Ge<sub>2</sub>TeSe (space group R-3m, No. 166)
functional: G0W0 with spin-orbit coupling
calculated bandgap energy: 0.4 eV

W<sub>15</sub>MoB<sub>16</sub> (space group C2, No. 5)
functional: r2SCAN
formation energy from the elements: -0.4 eV/atom

Ca<sub>3</sub>Mg<sub>9</sub>Al<sub>8</sub>Si<sub>12</sub>O<sub>48</sub> (space group C2, No. 5)
functional: r2SCAN
incompressibility: 172 GPa

Nb<sub>2</sub>B<sub>3</sub> (space group Cmcm, No. 63)
functional: r2SCAN
shear modulus μ: 222 GPa
Young's modulus: 529 GPa

CaAg<sub>2</sub>Bi<sub>2</sub> (space group Cmcm, No. 63), (041) facet
functional: r2SCAN
WF: 4.0 eV

CdO (space group Fm-3m, No. 225)
functional: r²SCANh
calculated bandgap energy: 0.8 eV
expt.: optical gap = 2.5 eV

Ti<sub>2</sub>Sn<sub>3</sub>O<sub>10</sub> (space group Cmm2, No. 35)
functional: HSE06 with spin-orbit coupling where it matters, at 300 K
density of states effective mass for electrons m<sub>de</sub> with the HSE06 hybrid functional: 1.37 mₑ

tetradymite-type Bi<sub>2</sub>Te<sub>2</sub>Se, interstitial H
functional: a hydrogen-like model (on r²SCAN+rVV10's band mass)
remark: a hydrogen-like estimate
DD-RSH-CAM donor ionization energy: 0.00 eV
distance of the deepest charge transition level from the closer band edge, calculated with DD-RSH-CAM: 0.00 eV